the reaction BH2* → BH* + H* on Mo(321) by r2SCAN+rVV10//rev-vdW-DF2 (remark: not checked against measurements) -> energy of reaction with all species adsorbed separately -0.17 eV